At the MS2 level, bcc elemental bismuth shows a density of electronic states g(E) within roughly 0.2 eV on either side of the Fermi level of 0.627 states/eV per atom and an average v$_{F}$ of 14.17 10⁵ m/s. At the r2SCAN meta-GGA level, tungsten molybdenum silicide (W$_{3}$MoSi$_{8}$) (P2/m, no. 10) shows a formation energy per atom of -0.34 eV per atom. According to PET-MAD-S 1.6 (machine-learned potential), simple cubic elemental antimony (starting from the Pm-3m structure) has a polycrystalline longitudinal sound velocity of 3.553 km s⁻¹, a transverse sound velocity v$_{t}$ of the polycrystalline aggregate of 1.936 km s⁻¹ and a Debye temperature from elastic constants of 208.6 K. Experiment gives Sb (R-3m) a transverse speed of sound of 1800 m/s (295 K). Experiment gives Sb (rhombohedral, R-3m) a Debye temperature of 210 K (calorimetric). Experiment gives Sb (α-As type, R-3m) a longitudinal speed of sound of 3.14 km/s. According to rev-vdW-DF2, InB$_{4}$As$_{5}$ (R3m, no. 160) has an atomic volume of 16.5 Å3/atom. At the vdW-DF-cx level, tantalum platinum sulfide (TaPt$_{4}$S$_{10}$) (C2/m, no. 12) (ε$_{biax}$ = -1% in the (100) plane) (remark: doubtful) shows a density of electronic states g(E) within roughly 0.4 eV on either side of the Fermi level of 0.264 states/eV per atom. At the MACE-MPA-0 (machine-learned potential) level, GeZrO$_{3}$ (Amm2, no. 38) shows an atomic volume of 14.8 Å3/atom. According to revPBE, Sn$_{3}$SiO$_{8}$ (Immm, no. 71) has a computed direct gap E$_{g}$,dir of 0.576 eV. According to DFT (PBE), PbTiO3 (Pm-3m) (at 5 GPa) has an incompressibility of 194 GPa. In the lab, PbTiO3 (tetragonal perovskite, P4mm) shows a bulk modulus of 82.4 GPa (298 K, Birch-Murnaghan fit with K0' fixed at 4, high-pressure X-ray diffraction). According to DFT (PBEsol), AlBN$_{2}$ (P3m1, no. 156) has a lowest ω$_{opt}$(Γ) (< 0 if imaginary) of 301.5 1/cm, a mean electronic dielectric constant ε$_{∞}$ of 4.941, a directionally averaged long-wavelength refractive index of 2.223 and a double refraction (n$_{e}$ − n$_{o}$) of 0.007. According to r2SCAN meta-GGA, intermetallic GaAl (C2/m, no. 12) (ε$_{biax}$ = +1% in the (001) plane) (remark: doubtful: the k-mesh, or the interpolation on it, may be too coarse) has a density of electronic states g(E) within roughly 0.2 eV on either side of the Fermi level of 0.356 states/eV per atom. According to DFT (PBEsol), aluminum indium nitride (AlInN$_{2}$) (P4/mmm, no. 123) has a theoretical density of 6.574 g cm⁻³, a mean NN distance of 2.205 Å, a lattice parameter along the a axis of 3.119 Å, a c lattice constant of 4.410 Å and an average Al-site bond length (6 nearest neighbors) of 2.205 Å. At the DFT (PBEsol) level, tin germanide (SnGe$_{3}$) (R3m, no. 160) (ε$_{biax}$ = +0.5% in the (0001) plane) shows an atomic volume of 25.9 Å3/atom. According to DFT (PBE), intermetallic IrCo$_{5}$ (Amm2, no. 38) (ε$_{biax}$ = -1% in the (100) plane) has a density of electronic states g(E) within roughly 0.2 eV on either side of the Fermi level of 1.093 states/eV per atom, a near-E$_{F}$ spin polarization of -28.96 %, a largest atomic spin magnetic moment of 1.762 μ_B, a total energy per atom referenced to zero strain of 3.718 meV/atom and a direction-averaged in-plane stress σ$_{ip}$ (positive for tension) of -5.055 GPa. According to DFT (PBEsol), a sheet of VSe2 (+1.6% biaxial strain in its plane) (remark: not the ground state) has a near-E$_{F}$ spin polarization of -10.26 %, a largest atomic spin magnetic moment of 0.404 μ_B, a total energy per atom referenced to zero strain of 4.817 meV/atom and a mean in-plane stress (σ$_{xx}$ + σ$_{yy}$)/2 (negative in compression) of 1.397 N/m. At the PET-OMAD-S (machine-learned potential) level, chalcopyrite CuBS$_{2}$ (ε$_{biax}$ = -1.2% in the (001) plane) shows an atomic volume of 13.6 Å3/atom. At the DFT (PBEsol) level, intermetallic ScMg$_{3}$ (Pm$\bar{3}$m, no. 221) shows an elastic stiffness c44 of 44.96 GPa and a Hill-averaged Poisson ratio of 0.334. At the PET-MAD-S 1.6 (machine-learned potential) level, Zr$_{2}$SiGe (Pmmm, no. 47) shows a lowest ω$_{opt}$(Γ) (< 0 if imaginary) of -46.01 1/cm. According to r2SCAN meta-GGA, TaNbCN (P4/mmm, no. 123) (ε$_{biax}$ = +1.2% in the (100) plane) has an atomic volume of 11.1 Å3/atom. According to PBE0@PBE, an isolated sheet of molybdenum(IV) telluride (+2.4% uniaxial strain along the shortest lattice vector) has a computed band gap E$_{g}$ of 2.33 eV. At the r2SCAN meta-GGA level, V$_{5}$B$_{2}$Si (I4/mcm, no. 140) (uniaxial [001] strain of -1%) shows a lattice parameter along the a axis of 5.769 Å, a c lattice constant of 10.60 Å, a theoretical density of 5.731 g cm⁻³, a mean NN distance of 2.176 Å, a minimum first-shell distance around V of 2.220 Å and a distance from V to its farthest first-shell neighbor of 2.650 Å. Experimentally, unstrained V5B2Si (T2, I4/mcm) has a = 5.81, c = 10.79 Å (X-ray powder diffraction). At the DFT (PBE) level, KLuAg8Sb4 (C2/m) shows an average K-site bond length (12 nearest neighbors) of 3.458 Å. At the DFT (PBE) level, platinum palladium fluoride (PtPdF$_{8}$) (C2, no. 5) (uniaxial [100] strain of -1%) shows a lattice parameter along the a axis of 9.395 Å, a lattice parameter b of 6.052 Å, a c lattice constant of 6.699 Å, a theoretical density of 5.529 g cm⁻³, a mean NN distance of 1.928 Å and a minimum first-shell distance around Pt of 1.891 Å. At the DFT (PBEsol) level, intermetallic La$_{3}$Ag (P6$_{3}$/mmc, no. 194) shows an atomic volume of 28.8 Å3/atom. At the PBE+D3(BJ) level, magnesium zinc oxide (MgZnO$_{2}$) (P3m1, no. 156) (remark: doubtful: it includes the strain energy of another functional's geometry) shows a formation energy per atom of -2.01 eV per atom. According to PET-OMat-S (machine-learned potential), magnesium copper fluoride (MgCuF$_{4}$) (Cmmm, no. 65) has an atomic volume of 11.5 Å3/atom. At the DFT (PBEsol) level, kesterite-type copper zinc tin sulfide (ε$_{biax}$ = -1% in the (001) plane) shows a computed direct gap E$_{g}$,dir of 0.177 eV. According to DFT-LDA, intermetallic Ta$_{2}$Mo$_{3}$Co$_{3}$ (Amm2, no. 38) (external pressure of 6 GPa) has a density of electronic states g(E) within roughly 0.2 eV on either side of the Fermi level of 1.235 states/eV per atom. According to DFT (PBE), hafnium cobalt nickel silicide (HfCoNi$_{2}$Si$_{4}$) (Pm, no. 6) (uniaxial [100] strain of +1.6%) has a computed band gap E$_{g}$ of 0.00 eV. According to r2SCAN meta-GGA, an isolated sheet of Sb$_{2}$Se$_{2}$Te (uniaxial strain of +2.25% in the sheet plane, transverse to the shortest primitive vector) has a hole effective mass (harmonic mean over directions) of 0.674 m₀, a total energy per atom referenced to zero strain of 2.808 meV/atom and a uniaxial stress as force per unit width (positive for tension) of 1.374 N/m. At the PET-MAD-S 1.6 (machine-learned potential) level, B2 MgSc (Pm$\bar{3}$m, no. 221) (under uniaxial strain of +2% in the [110] direction, other dimensions fixed) shows a total energy per atom referenced to zero strain of 3.260 meV/atom and a uniaxial stress σ (positive in tension) of 2.182 GPa. According to PBE+D3(BJ), Mo4S3Se5 (Pm) (-0.5% uniaxial strain along [100]) has a lattice parameter along the a axis of 5.557 Å, a lattice parameter b of 3.232 Å, a c lattice constant of 12.58 Å, a theoretical density of 6.431 g cm⁻³, a mean NN distance of 2.449 Å and a minimum first-shell distance around S of 2.392 Å. At the DFT (PBE) level, potassium scandium niobium oxide (KScNb$_{2}$O$_{6}$) (P4/mmm, no. 123) shows a formation energy per atom of -2.45 eV per atom.